When an Al atom (bonded to 3 N, and to 2 Ru and Al of the surface) of intact adsorbed Al(NMe2)3 on pristine RuAl (110) facet (θ = 1.00 nm⁻²) is calculated with r2SCAN on r2SCAN+rVV10 geometries, the Al Bader charge (ground state) is 2.21 e, the atoms-in-molecules (AIM) charge on Al with the core vacancy present and its charge counted is 1.81 e and the increase in the adsorbate's Bader electron population with the core hole (an overestimate of the charge transfer) is 1.25.